First-principles data

Calculations on TaNbO5 [Cc, monoclinic] with r2SCAN+rVV10 yield a theoretical density of 7.08 g/cm^3, a formation energy ΔEcp relative to the most competing phases of 0 meV atom⁻¹ and an atomization energy per atom of 7.23 eV atom⁻¹.